1. low-density a-InGaZnO4 model with ρ = 4.75 g·cm⁻³, O atom (neighbours In at 2.09 Å (which has 4 O), In at 2.13 Å (4 O), Zn at 2.15 Å (4 O), Zn at 2.16 Å (4 O); 2.55 Å from the defect) at an O vacancy (charge +1; the missing O was bonded to 2 In and 1 Ga; nearest metals Ga at 1.7 Å, In at 2.0 Å, In at 2.3 Å, Ga at 3.3 Å and Zn at 3.8 Å): LAK on r2SCAN geometries (remark: not checked against measurements; a learned potential made the glass; this form is never the stable one in HSE06) isotropic hyperfine interaction constant of the ¹⁷O nucleus -48.0 MHz, oxygen-17 principal hyperfine parameter A of smallest magnitude -36.7 MHz, intermediate-magnitude principal value of the ¹⁷O hyperfine tensor -37.3 MHz, ¹⁷O hyperfine tensor eigenvalue of greatest magnitude -70.1 MHz
2. a-InZnO (In:Zn = 1:1), O atom (neighbours Zn at 1.98 Å (which has 4 O), In at 2.10 Å (6 O), In at 2.13 Å (6 O), In at 2.51 Å (6 O); H at 2.16 Å; 2.16 Å from the defect) at interstitial H (charge 0; as H on metal; nearest metals Zn at 1.7 Å, In at 2.2 Å, Zn at 2.3 Å, In at 2.6 Å and Zn at 2.9 Å): HSE06 on r2SCAN geometries (remark: a learned potential made the glass; the structure isn't a minimum in HSE06; this form is never the stable one in HSE06) isotropic hyperfine interaction constant of the ¹⁷O nucleus -26.9 MHz, oxygen-17 principal hyperfine parameter A of smallest magnitude -2.1 MHz, intermediate-magnitude principal value of the ¹⁷O hyperfine tensor -2.2 MHz, ¹⁷O hyperfine tensor eigenvalue of greatest magnitude -76.4 MHz
3. Ga2O3 with an amorphous structure, O atom (neighbours Ga at 1.86 Å (which has 4 O), Ga at 1.86 Å (3 O), Ga at 1.90 Å (4 O); 3.14 Å from the defect) at an O vacancy holding one H (charge 0; as H on metal; the missing O was bonded to 3 Ga; nearest metals Ga at 1.6 Å, Ga at 1.8 Å, Ga at 2.0 Å, Ga at 3.2 Å and Ga at 3.4 Å): HSE06 on r2SCAN geometries (remark: not checked against measurements; a learned potential made the glass; this form is never the stable one in HSE06) isotropic hyperfine interaction constant of the ¹⁷O nucleus -58.7 MHz, oxygen-17 principal hyperfine parameter A of smallest magnitude -50.5 MHz, intermediate-magnitude principal value of the ¹⁷O hyperfine tensor -50.7 MHz, ¹⁷O hyperfine tensor eigenvalue of greatest magnitude -74.8 MHz
4. a-GaZnO (Ga:Zn = 1:2), O atom (neighbours Ga at 1.85 Å (which has 4 O), Zn at 1.95 Å (4 O), Zn at 1.97 Å (4 O); 4.94 Å from the defect) at an O vacancy holding one H (charge 0; as H on metal; the missing O was bonded to 4 Zn; nearest metals Zn at 1.7 Å, Zn at 2.0 Å, Zn at 2.3 Å, Zn at 2.7 Å and Zn at 3.2 Å): LAK on r2SCAN geometries (remark: not checked against measurements; a learned potential made the glass; it may ionize in a larger cell; this form is never the stable one in HSE06) isotropic hyperfine interaction constant of the ¹⁷O nucleus -73.6 MHz, oxygen-17 principal hyperfine parameter A of smallest magnitude -64.2 MHz, intermediate-magnitude principal value of the ¹⁷O hyperfine tensor -65.0 MHz, ¹⁷O hyperfine tensor eigenvalue of greatest magnitude -91.5 MHz
5. a-InGaO (In:Ga = 1:1), O atom (neighbours Ga at 1.98 Å (which has 5 O), In at 2.11 Å (5 O), In at 2.31 Å (5 O), In at 2.33 Å (4 O); 2.78 Å from the defect) at an O vacancy (charge +1; the missing O was bonded to 2 In and 1 Ga; nearest metals In at 2.0 Å, In at 3.0 Å, Ga at 3.1 Å, Ga at 3.2 Å and Ga at 3.3 Å): HSE06 on r2SCAN geometries (remark: not checked against measurements; a learned potential made the glass; this form is never the stable one in HSE06) isotropic hyperfine interaction constant of the ¹⁷O nucleus -76.6 MHz, oxygen-17 principal hyperfine parameter A of smallest magnitude -66.0 MHz, intermediate-magnitude principal value of the ¹⁷O hyperfine tensor -66.1 MHz, ¹⁷O hyperfine tensor eigenvalue of greatest magnitude -97.9 MHz
6. a-InGaO (In:Ga = 1:5), O atom (neighbours Ga at 1.89 Å (which has 3 O), Ga at 1.91 Å (5 O), In at 2.04 Å (6 O); 3.63 Å from the defect) at an O vacancy holding one H (charge 0; as H on metal; the missing O was bonded to 3 Ga; nearest metals Ga at 1.9 Å, Ga at 1.9 Å, Ga at 2.0 Å, Ga at 3.1 Å and Ga at 3.6 Å): HSE06 on r2SCAN geometries (remark: not checked against measurements; a learned potential made the glass; this form is never the stable one in HSE06) isotropic hyperfine interaction constant of the ¹⁷O nucleus -66.9 MHz, oxygen-17 principal hyperfine parameter A of smallest magnitude -55.8 MHz, intermediate-magnitude principal value of the ¹⁷O hyperfine tensor -56.7 MHz, ¹⁷O hyperfine tensor eigenvalue of greatest magnitude -88.1 MHz
7. In-Ga-Zn oxide (amorphous, 1:3:6 metal atomic ratio), O atom (neighbours Ga at 1.86 Å (which has 4 O), Ga at 1.87 Å (3 O), Zn at 2.10 Å (5 O); 3.18 Å from the defect) at an O vacancy (charge +1; the missing O was bonded to 2 Ga and 1 Zn; nearest metals Ga at 1.7 Å, Zn at 2.6 Å, Zn at 3.1 Å, Ga at 3.2 Å and Zn at 3.5 Å): r2SCAN (remark: not checked against measurements; a learned potential made the glass; this form is never the stable one in HSE06) isotropic hyperfine interaction constant of the ¹⁷O nucleus -72.3 MHz, oxygen-17 principal hyperfine parameter A of smallest magnitude -63.2 MHz, intermediate-magnitude principal value of the ¹⁷O hyperfine tensor -63.4 MHz, ¹⁷O hyperfine tensor eigenvalue of greatest magnitude -90.3 MHz
8. amorphous In-Ga-Zn oxide (In:Ga:Zn = 3:1:2), O atom (neighbours Zn at 2.06 Å (which has 4 O), In at 2.09 Å (6 O), In at 2.22 Å (5 O), In at 2.29 Å (7 O); 3.32 Å from the defect) at an O vacancy (charge +1; the missing O was bonded to 1 In and 2 Zn; nearest metals In at 2.0 Å, Zn at 2.1 Å, Zn at 2.2 Å, In at 3.3 Å and Ga at 3.5 Å): LAK on r2SCAN geometries (remark: not checked against measurements; a learned potential made the glass; this form is never the stable one in HSE06) isotropic hyperfine interaction constant of the ¹⁷O nucleus -29.1 MHz, oxygen-17 principal hyperfine parameter A of smallest magnitude -21.3 MHz, intermediate-magnitude principal value of the ¹⁷O hyperfine tensor -21.4 MHz, ¹⁷O hyperfine tensor eigenvalue of greatest magnitude -44.6 MHz
9. a-GaZnO (Ga:Zn = 2:1), O atom (neighbours Ga at 1.84 Å (which has 3 O), Ga at 1.87 Å (4 O), Zn at 1.91 Å (4 O); 2.87 Å from the defect) at an O vacancy (charge +1; the missing O was bonded to 2 Ga and 1 Zn; nearest metals Ga at 1.7 Å, Ga at 1.8 Å, Zn at 2.2 Å, Zn at 3.0 Å and Ga at 3.0 Å): LAK on r2SCAN geometries (remark: not checked against measurements; a learned potential made the glass; this form is never the stable one in HSE06) isotropic hyperfine interaction constant of the ¹⁷O nucleus -36.0 MHz, oxygen-17 principal hyperfine parameter A of smallest magnitude -26.3 MHz, intermediate-magnitude principal value of the ¹⁷O hyperfine tensor -26.4 MHz, ¹⁷O hyperfine tensor eigenvalue of greatest magnitude -55.2 MHz
10. In-Ga-Zn oxide (amorphous, 1:3:2 metal atomic ratio), O atom (neighbours Ga at 1.86 Å (which has 3 O), Zn at 2.00 Å (4 O), Zn at 2.10 Å (5 O), In at 2.19 Å (5 O); 2.54 Å from the defect) at an O vacancy (charge +1; the missing O was bonded to 2 Ga and 1 Zn; nearest metals Ga at 1.8 Å, Ga at 1.8 Å, Zn at 2.1 Å, Ga at 2.9 Å and Zn at 3.5 Å): LAK on r2SCAN geometries (remark: not checked against measurements; a learned potential made the glass; this form is never the stable one in HSE06) isotropic hyperfine interaction constant of the ¹⁷O nucleus -33.7 MHz, oxygen-17 principal hyperfine parameter A of smallest magnitude -19.7 MHz, intermediate-magnitude principal value of the ¹⁷O hyperfine tensor -20.0 MHz, ¹⁷O hyperfine tensor eigenvalue of greatest magnitude -61.3 MHz
11. a-GaZnO (Ga:Zn = 5:1), O atom (neighbours Ga at 1.84 Å (which has 5 O), Ga at 1.85 Å (3 O), Zn at 2.04 Å (5 O); 3.39 Å from the defect) at an O vacancy holding two H (charge +1; as H2; the missing O was bonded to 3 Ga; nearest metals Ga at 1.7 Å, Ga at 2.6 Å, Ga at 2.8 Å, Ga at 2.9 Å and Ga at 3.4 Å): HSE06 on r2SCAN geometries (remark: not checked against measurements; a learned potential made the glass; this form is never the stable one in HSE06) isotropic hyperfine interaction constant of the ¹⁷O nucleus -63.9 MHz, oxygen-17 principal hyperfine parameter A of smallest magnitude -50.7 MHz, intermediate-magnitude principal value of the ¹⁷O hyperfine tensor -51.4 MHz, ¹⁷O hyperfine tensor eigenvalue of greatest magnitude -89.4 MHz
12. amorphous Ga-Zn oxide (Ga:Zn = 1:5), O atom (neighbours Zn at 1.87 Å (which has 2 O), Zn at 2.01 Å (4 O), Zn at 2.05 Å (4 O), Zn at 2.12 Å (4 O); 3.01 Å from the defect) at an O vacancy (charge +1; the missing O was bonded to 4 Zn; nearest metals Zn at 1.7 Å, Zn at 1.9 Å, Zn at 2.1 Å, Zn at 2.5 Å and Zn at 3.4 Å): HSE06 on r2SCAN geometries (remark: not checked against measurements; a learned potential made the glass; this form is never the stable one in HSE06) isotropic hyperfine interaction constant of the ¹⁷O nucleus -19.9 MHz, oxygen-17 principal hyperfine parameter A of smallest magnitude -10.6 MHz, intermediate-magnitude principal value of the ¹⁷O hyperfine tensor -10.9 MHz, ¹⁷O hyperfine tensor eigenvalue of greatest magnitude -38.4 MHz
13. a-InZnO (In:Zn = 1:2), O atom (neighbours In at 2.16 Å (which has 4 O), In at 2.25 Å (6 O), In at 2.37 Å (6 O), In at 2.44 Å (6 O); 2.66 Å from the defect) at an O vacancy (charge +1; the missing O was bonded to 2 In and 2 Zn; nearest metals In at 1.8 Å, Zn at 2.0 Å, In at 2.6 Å, Zn at 3.0 Å and Zn at 3.0 Å): r2SCAN (remark: not checked against measurements; a learned potential made the glass; this form is never the stable one in HSE06) isotropic hyperfine interaction constant of the ¹⁷O nucleus -36.2 MHz, oxygen-17 principal hyperfine parameter A of smallest magnitude -19.0 MHz, intermediate-magnitude principal value of the ¹⁷O hyperfine tensor -19.5 MHz, ¹⁷O hyperfine tensor eigenvalue of greatest magnitude -70.0 MHz
14. a-InGaO (In:Ga = 2:1), O atom (neighbours In at 2.14 Å (which has 3 O), In at 2.17 Å (6 O), In at 2.18 Å (5 O), In at 2.41 Å (6 O); 2.83 Å from the defect) at an O vacancy holding one H (charge 0; as H on metal; the missing O was bonded to 2 In and 2 Ga; nearest metals Ga at 1.9 Å, Ga at 2.1 Å, In at 2.2 Å, In at 2.6 Å and Ga at 3.4 Å): r2SCAN (remark: not checked against measurements; a learned potential made the glass; it may ionize in a larger cell; this form is never the stable one in HSE06) isotropic hyperfine interaction constant of the ¹⁷O nucleus -85.0 MHz, oxygen-17 principal hyperfine parameter A of smallest magnitude -71.0 MHz, intermediate-magnitude principal value of the ¹⁷O hyperfine tensor -71.0 MHz, ¹⁷O hyperfine tensor eigenvalue of greatest magnitude -113 MHz
15. a-InZnO (In:Zn = 1:5), O atom (neighbours Zn at 1.94 Å (which has 4 O), Zn at 1.95 Å (4 O), Zn at 2.01 Å (4 O), Zn at 2.03 Å (4 O); 2.41 Å from the defect) at interstitial H (charge 0; as H on metal; nearest metals Zn at 1.7 Å, Zn at 1.7 Å, Zn at 2.5 Å, Zn at 2.9 Å and Zn at 3.0 Å): LAK on r2SCAN geometries (remark: a learned potential made the glass; the structure isn't a minimum in HSE06; this form is never the stable one in HSE06) isotropic hyperfine interaction constant of the ¹⁷O nucleus -31.7 MHz, oxygen-17 principal hyperfine parameter A of smallest magnitude -14.0 MHz, intermediate-magnitude principal value of the ¹⁷O hyperfine tensor -14.2 MHz, ¹⁷O hyperfine tensor eigenvalue of greatest magnitude -66.9 MHz
16. a-GaZnO (Ga:Zn = 1:1), O atom (neighbours Ga at 1.80 Å (which has 4 O), Ga at 1.81 Å (3 O); 3.43 Å from the defect) at an O vacancy holding one H (charge 0; as H on metal; the missing O was bonded to 1 Ga and 3 Zn; nearest metals Zn at 1.7 Å, Zn at 2.0 Å, Ga at 2.2 Å, Zn at 2.7 Å and Ga at 3.3 Å): LAK on r2SCAN geometries (remark: not checked against measurements; a learned potential made the glass; this form is never the stable one in HSE06) isotropic hyperfine interaction constant of the ¹⁷O nucleus -38.4 MHz, oxygen-17 principal hyperfine parameter A of smallest magnitude -19.9 MHz, intermediate-magnitude principal value of the ¹⁷O hyperfine tensor -20.0 MHz, ¹⁷O hyperfine tensor eigenvalue of greatest magnitude -75.3 MHz
17. In-Ga-Zn oxide (amorphous, 1:4:1 metal atomic ratio), O atom (neighbours Zn at 1.98 Å (which has 4 O), In at 2.08 Å (5 O), In at 2.14 Å (6 O); 3.71 Å from the defect) at an O vacancy holding one H (charge 0; as H on metal; the missing O was bonded to 3 Ga; nearest metals Ga at 1.8 Å, Ga at 2.0 Å, Ga at 2.3 Å, In at 2.9 Å and Zn at 3.1 Å): r2SCAN (remark: not checked against measurements; a learned potential made the glass; the structure isn't a minimum in HSE06; this form is never the stable one in HSE06) isotropic hyperfine interaction constant of the ¹⁷O nucleus -61.3 MHz, oxygen-17 principal hyperfine parameter A of smallest magnitude -46.6 MHz, intermediate-magnitude principal value of the ¹⁷O hyperfine tensor -46.7 MHz, ¹⁷O hyperfine tensor eigenvalue of greatest magnitude -90.7 MHz
18. In-Ga-Zn oxide (amorphous, 1:1:2 metal atomic ratio), O atom (neighbours Zn at 1.86 Å (which has 3 O), Ga at 1.87 Å (4 O), In at 2.27 Å (6 O); 3.2 Å from the defect) at an O vacancy (charge +1; the missing O was bonded to 1 In, 1 Ga and 2 Zn; nearest metals In at 1.8 Å, Zn at 2.4 Å, Zn at 2.4 Å, Ga at 2.7 Å and Zn at 3.4 Å): HSE06 on r2SCAN geometries (remark: not checked against measurements; a learned potential made the glass; this form is never the stable one in HSE06) isotropic hyperfine interaction constant of the ¹⁷O nucleus -13.8 MHz, oxygen-17 principal hyperfine parameter A of smallest magnitude -3.2 MHz, intermediate-magnitude principal value of the ¹⁷O hyperfine tensor -3.3 MHz, ¹⁷O hyperfine tensor eigenvalue of greatest magnitude -35.0 MHz
19. In-Ga-Zn oxide (amorphous, 1:2:1 metal atomic ratio), O atom (neighbours Zn at 1.96 Å (which has 5 O), In at 2.06 Å (4 O), In at 2.10 Å (6 O); 3.04 Å from the defect) at an O vacancy holding one H (charge 0; as H on metal; the missing O was bonded to 2 In and 1 Ga; nearest metals Zn at 1.7 Å, Ga at 1.9 Å, In at 2.4 Å, In at 2.5 Å and In at 3.8 Å): r2SCAN (remark: not checked against measurements; a learned potential made the glass; it may ionize in a larger cell; this form is never the stable one in HSE06) isotropic hyperfine interaction constant of the ¹⁷O nucleus -13.0 MHz, oxygen-17 principal hyperfine parameter A of smallest magnitude -7.1 MHz, intermediate-magnitude principal value of the ¹⁷O hyperfine tensor -7.2 MHz, ¹⁷O hyperfine tensor eigenvalue of greatest magnitude -24.5 MHz
20. a-InZnO (In:Zn = 5:1), O atom (neighbours Zn at 2.02 Å (which has 5 O), In at 2.13 Å (5 O), In at 2.17 Å (6 O), In at 2.18 Å (6 O); 2.68 Å from the defect) at interstitial H (charge 0; as H on metal; nearest metals In at 2.0 Å, In at 2.1 Å, Zn at 3.1 Å, In at 3.2 Å and In at 3.5 Å): HSE06 on r2SCAN geometries (remark: a learned potential made the glass; the structure isn't a minimum in HSE06; this form is never the stable one in HSE06) isotropic hyperfine interaction constant of the ¹⁷O nucleus -9.5 MHz, oxygen-17 principal hyperfine parameter A of smallest magnitude 0.2 MHz, intermediate-magnitude principal value of the ¹⁷O hyperfine tensor 0.3 MHz, ¹⁷O hyperfine tensor eigenvalue of greatest magnitude -29.0 MHz
21. In-Ga-Zn oxide (amorphous, 2:3:1 metal atomic ratio), O atom (neighbours Ga at 1.90 Å (which has 4 O), Ga at 1.93 Å (3 O), Zn at 2.12 Å (5 O), In at 2.48 Å (6 O); 2.84 Å from the defect) at an O vacancy (charge +1; the missing O was bonded to 1 In and 2 Ga; nearest metals Ga at 1.7 Å, In at 2.1 Å, Ga at 2.6 Å, Ga at 2.6 Å and Ga at 3.4 Å): HSE06 on r2SCAN geometries (remark: not checked against measurements; a learned potential made the glass; this form is never the stable one in HSE06) isotropic hyperfine interaction constant of the ¹⁷O nucleus -77.0 MHz, oxygen-17 principal hyperfine parameter A of smallest magnitude -63.0 MHz, intermediate-magnitude principal value of the ¹⁷O hyperfine tensor -63.0 MHz, ¹⁷O hyperfine tensor eigenvalue of greatest magnitude -106 MHz